Boltzmann equation in r2SCAN, with Ho's mass set to 45 run on monoclinic double perovskite Sr2HoSbO6, temperature: 300, mass of: Ho, mass: 45.0 finished: share of the lattice thermal conductivity that is tunnelling between modes at 300 K by the Boltzmann equation in r2SCAN, with one element's mass changed = 12 %, share of the heat-carrying phonons' scattering that is by four-phonon collisions at 300 K by the Boltzmann equation in r2SCAN, with one element's mass changed = 9 %, free path beyond which half of the heat is carried at 300 K by the Boltzmann equation in r2SCAN, with one element's mass changed = 37.1 nm
Boltzmann equation in r2SCAN, with Ag's mass set to 63.5 run on YAgO2 (space group R-3m, #166), temperature: 300, grain: 20, mass of: Ag, mass: 63.5 finished: share of the lattice thermal conductivity that is tunnelling between modes at 300 K by the Boltzmann equation in r2SCAN, with one element's mass changed = 1 %, share of the heat-carrying phonons' scattering that is by four-phonon collisions at 300 K by the Boltzmann equation in r2SCAN, with one element's mass changed = 25 %, free path beyond which half of the heat is carried at 300 K by the Boltzmann equation in r2SCAN, with one element's mass changed = 87.6 nm, mean lattice thermal conductivity in grains of 20 nm at 300 K by the Boltzmann equation in r2SCAN, with one element's mass changed = 4.88 W/(m K)